With HSE06 + spin-orbit coupling, we obtain for AgCuO2 in C2/m, monoclinic an intrinsic Seebeck coefficient at 600 K with DOS scattering of -271 μV K⁻¹ and an intrinsic Seebeck coefficient at 900 K with DOS scattering of -216 μV K⁻¹.

Calculations on Hg2CdS3 in Cc, monoclinic with r2SCAN + spin-orbit coupling (remark: The undoped crystal's own electrons and holes change the coefficient by 10 μV/K or more up to 10¹⁹ per cm³ at 600 K and up to 10¹⁹ at 900 K, and the second set's often at heavier doping and lower temperature too. Those values, of which some even have their sign reversed, hang on the gap, and on giving electrons and holes the same relaxation time. r2SCAN usually makes a gap too narrow. HSE06 gives these bands a gap of 0.94 eV) yield an intrinsic Seebeck coefficient at 300 K with DOS scattering of -499 μV K⁻¹, an intrinsic Seebeck coefficient at 600 K with DOS scattering of -221 μV K⁻¹ and an intrinsic Seebeck coefficient at 900 K with DOS scattering of -140 μV K⁻¹.

Calculations on Ag2BeSiTe4 in I-4, tetragonal with HSE06 + spin-orbit coupling yield an intrinsic Seebeck coefficient at 900 K with DOS scattering of 101 μV K⁻¹.

With HSE06 + spin-orbit coupling, we obtain for ZnSiAsP in I212121, orthorhombic an intrinsic Seebeck coefficient at 900 K with DOS scattering of -292 μV K⁻¹.

With HSE06 + spin-orbit coupling, we obtain for Sr4SbPO in I4mm, tetragonal an intrinsic Seebeck coefficient at 900 K with DOS scattering of -782 μV K⁻¹.

Calculations on YIn3S6 in P21/m, monoclinic with r2SCAN + spin-orbit coupling yield an intrinsic Seebeck coefficient at 900 K with DOS scattering of -835 μV K⁻¹.

With DFT-HSE06, we obtain for rock-salt erbium monoantimonide in Fm-3m, cubic an intrinsic Seebeck coefficient at 300 K with DOS scattering of -2 μV K⁻¹, an intrinsic Seebeck coefficient at 600 K with DOS scattering of -3 μV K⁻¹ and an intrinsic Seebeck coefficient at 900 K with DOS scattering of -4 μV K⁻¹.

With r2SCAN + spin-orbit coupling, we obtain for SrCu2SiSe4 in I222 (remark: The undoped crystal's own electrons and holes change the coefficient by 10 μV/K or more up to 10¹⁸ per cm³ at 900 K, and the second set's often at heavier doping and lower temperature too. Those values hang on the gap, and on giving electrons and holes the same relaxation time. r2SCAN usually makes a gap too narrow. HSE06 gives these bands a gap of 1.31 eV) an intrinsic Seebeck coefficient at 300 K with DOS scattering of -166 μV K⁻¹, an intrinsic Seebeck coefficient at 600 K with DOS scattering of -112 μV K⁻¹ and an intrinsic Seebeck coefficient at 900 K with DOS scattering of -88 μV K⁻¹.

With r2SCAN + spin-orbit coupling, we obtain for Cd3ZnO4 in P-43m, cubic (remark: The undoped crystal's own electrons and holes change the coefficient by 10 μV/K or more up to 10¹⁹ per cm³ at 300 K, up to 10²⁰ at 600 K and up to 10²⁰ at 900 K, and the second set's often at heavier doping and lower temperature too. Those values, of which some even have their sign reversed, hang on the gap, and on giving electrons and holes the same relaxation time. r2SCAN usually makes a gap too narrow. HSE06 gives these bands a gap of 1.21 eV) an intrinsic Seebeck coefficient at 300 K with DOS scattering of -196 μV K⁻¹, an intrinsic Seebeck coefficient at 600 K with DOS scattering of -85 μV K⁻¹ and an intrinsic Seebeck coefficient at 900 K with DOS scattering of -61 μV K⁻¹.

With HSE06 + spin-orbit coupling, we obtain for orthorhombic stannous sulfide in Pnma, orthorhombic an intrinsic Seebeck coefficient at 600 K with DOS scattering of -297 μV K⁻¹ and an intrinsic Seebeck coefficient at 900 K with DOS scattering of -231 μV K⁻¹.

With HSE06 + spin-orbit coupling, we obtain for BeAlB in F-43m, cubic an intrinsic Seebeck coefficient at 300 K with DOS scattering of -246 μV K⁻¹, an intrinsic Seebeck coefficient at 600 K with DOS scattering of -140 μV K⁻¹ and an intrinsic Seebeck coefficient at 900 K with DOS scattering of -100 μV K⁻¹.

Calculations on Li3YBi2 in P-3m1, trigonal with r2SCAN + spin-orbit coupling (remark: The undoped crystal's own electrons and holes change the coefficient by 10 μV/K or more up to 10²⁰ per cm³ at 300 K, up to 10²⁰ at 600 K and up to 10²⁰ at 900 K, and the second set's often at heavier doping and lower temperature too. Those values, of which some even have their sign reversed, hang on the overlap, and on giving electrons and holes the same relaxation time. r2SCAN can close a real gap. HSE06 gives these bands no gap) yield an intrinsic Seebeck coefficient at 300 K with DOS scattering of 39 μV K⁻¹, an intrinsic Seebeck coefficient at 600 K with DOS scattering of 67 μV K⁻¹ and an intrinsic Seebeck coefficient at 900 K with DOS scattering of 66 μV K⁻¹.

With HSE06 + spin-orbit coupling, we obtain for cadmium(II) selenide (CdSe) in Fm-3m, cubic an intrinsic Seebeck coefficient at 300 K with DOS scattering of -468 μV K⁻¹, an intrinsic Seebeck coefficient at 600 K with DOS scattering of -255 μV K⁻¹ and an intrinsic Seebeck coefficient at 900 K with DOS scattering of -186 μV K⁻¹.

Calculations on BaSrMgAs2 in Cmc21, orthorhombic with r2SCAN + spin-orbit coupling yield an intrinsic Seebeck coefficient at 600 K with DOS scattering of -722 μV K⁻¹ and an intrinsic Seebeck coefficient at 900 K with DOS scattering of -559 μV K⁻¹.

With r2SCAN + spin-orbit coupling, we obtain for rock-salt neodymium monoantimonide (remark: The undoped crystal's own electrons and holes change the coefficient by 10 μV/K or more up to 10²¹ per cm³ at 300 K, up to 10²¹ at 600 K and up to 10²¹ at 900 K, and the second set's often at heavier doping and lower temperature too. Those values, of which some even have their sign reversed, hang on the overlap, and on giving electrons and holes the same relaxation time. r2SCAN can close a real gap. In the DFT code and without spin-orbit coupling, HSE06 gives these bands no gap) an intrinsic Seebeck coefficient at 300 K with DOS scattering of -3 μV K⁻¹, an intrinsic Seebeck coefficient at 600 K with DOS scattering of -7 μV K⁻¹ and an intrinsic Seebeck coefficient at 900 K with DOS scattering of -9 μV K⁻¹.

Calculations on PbP7 in P21/c with HSE06 + spin-orbit coupling yield an intrinsic Seebeck coefficient at 600 K with DOS scattering of 841 μV K⁻¹ and an intrinsic Seebeck coefficient at 900 K with DOS scattering of 612 μV K⁻¹.

With HSE06 + spin-orbit coupling, we obtain for half-Heusler ThPtSn an intrinsic Seebeck coefficient at 600 K with DOS scattering of 162 μV K⁻¹ and an intrinsic Seebeck coefficient at 900 K with DOS scattering of 38 μV K⁻¹.

With r2SCAN + spin-orbit coupling, we obtain for MgHg4S5 in I-4m2, tetragonal (remark: The undoped crystal's own electrons and holes change the coefficient by 10 μV/K or more up to 10¹⁹ per cm³ at 600 K and up to 10¹⁹ at 900 K, and the second set's often at heavier doping and lower temperature too. Those values, of which some even have their sign reversed, hang on the gap, and on giving electrons and holes the same relaxation time. r2SCAN usually makes a gap too narrow. HSE06 gives these bands a gap of 0.94 eV) an intrinsic Seebeck coefficient at 300 K with DOS scattering of -573 μV K⁻¹, an intrinsic Seebeck coefficient at 600 K with DOS scattering of -266 μV K⁻¹ and an intrinsic Seebeck coefficient at 900 K with DOS scattering of -171 μV K⁻¹.

Calculations on CuHg2InS4 in Pmn21 with r2SCAN + spin-orbit coupling (remark: The undoped crystal's own electrons and holes change the coefficient by 10 μV/K or more up to 10¹⁹ per cm³ at 300 K, up to 10²⁰ at 600 K and up to 10²⁰ at 900 K, and the second set's often at heavier doping and lower temperature too. Those values, of which some even have their sign reversed, hang on the gap, and on giving electrons and holes the same relaxation time. r2SCAN usually makes a gap too narrow. HSE06 gives these bands a gap of 0.73 eV) yield an intrinsic Seebeck coefficient at 300 K with DOS scattering of -37 μV K⁻¹, an intrinsic Seebeck coefficient at 600 K with DOS scattering of -28 μV K⁻¹ and an intrinsic Seebeck coefficient at 900 K with DOS scattering of -26 μV K⁻¹.

Calculations on Cu2HgGeTeSe3 in Cm with r2SCAN + spin-orbit coupling (remark: The undoped crystal's own electrons and holes change the coefficient by 10 μV/K or more up to 10¹⁹ per cm³ at 300 K, up to 10²⁰ at 600 K and up to 10²⁰ at 900 K, and the second set's often at heavier doping and lower temperature too. Those values, of which some even have their sign reversed, hang on the overlap, and on giving electrons and holes the same relaxation time. r2SCAN can close a real gap. HSE06 gives these bands a gap of 0.38 eV) yield an intrinsic Seebeck coefficient at 300 K with DOS scattering of -94 μV K⁻¹, an intrinsic Seebeck coefficient at 600 K with DOS scattering of -87 μV K⁻¹ and an intrinsic Seebeck coefficient at 900 K with DOS scattering of -77 μV K⁻¹.

Calculations on dibismuth tritelluride (Bi2Te3) in C2/m, monoclinic with r2SCAN + spin-orbit coupling (remark: The undoped crystal's own electrons and holes change the coefficient by 10 μV/K or more up to 10¹⁹ per cm³ at 300 K, up to 10²⁰ at 600 K and up to 10²⁰ at 900 K, and the second set's often at heavier doping and lower temperature too. Those values, of which some even have their sign reversed, hang on the gap, and on giving electrons and holes the same relaxation time. r2SCAN usually makes a gap too narrow. HSE06 gives these bands a gap of 0.13 eV) yield an intrinsic Seebeck coefficient at 300 K with DOS scattering of -134 μV K⁻¹, an intrinsic Seebeck coefficient at 600 K with DOS scattering of -100 μV K⁻¹ and an intrinsic Seebeck coefficient at 900 K with DOS scattering of -76 μV K⁻¹.

With r2SCAN + spin-orbit coupling, we obtain for Ho3AlC in Pm-3m (remark: The undoped crystal's own electrons and holes change the coefficient by 10 μV/K or more up to 10²⁰ per cm³ at 300 K, up to 10²¹ at 600 K and up to 10²¹ at 900 K, and the second set's often at heavier doping and lower temperature too. Those values, of which some even have their sign reversed, hang on the overlap, and on giving electrons and holes the same relaxation time. r2SCAN can close a real gap. In the DFT code and without spin-orbit coupling, HSE06 gives these bands no gap) an intrinsic Seebeck coefficient at 300 K with DOS scattering of -2 μV K⁻¹, an intrinsic Seebeck coefficient at 600 K with DOS scattering of -23 μV K⁻¹ and an intrinsic Seebeck coefficient at 900 K with DOS scattering of -42 μV K⁻¹.

Calculations on Pt3In7 in Im-3m, cubic with r2SCAN + spin-orbit coupling (remark: The undoped crystal's own electrons and holes change the coefficient by 10 μV/K or more up to 10²¹ per cm³ at 300 K, up to 10²¹ at 600 K and up to 10²¹ at 900 K, and the second set's often at heavier doping and lower temperature too. Those values, of which some even have their sign reversed, hang on the overlap, and on giving electrons and holes the same relaxation time. HSE06 gives these bands no gap) yield an intrinsic Seebeck coefficient at 300 K with DOS scattering of -6 μV K⁻¹, an intrinsic Seebeck coefficient at 600 K with DOS scattering of -16 μV K⁻¹ and an intrinsic Seebeck coefficient at 900 K with DOS scattering of -22 μV K⁻¹.

Calculations on Zn2SnGeN4 in Pmn21 with r2SCAN + spin-orbit coupling (remark: The undoped crystal's own electrons and holes change the coefficient by 10 μV/K or more up to 10¹⁸ per cm³ at 900 K, and the second set's often at heavier doping and lower temperature too. Those values hang on the gap, and on giving electrons and holes the same relaxation time. r2SCAN usually makes a gap too narrow. HSE06 gives these bands a gap of 1.94 eV) yield an intrinsic Seebeck coefficient at 600 K with DOS scattering of -852 μV K⁻¹ and an intrinsic Seebeck coefficient at 900 K with DOS scattering of -558 μV K⁻¹.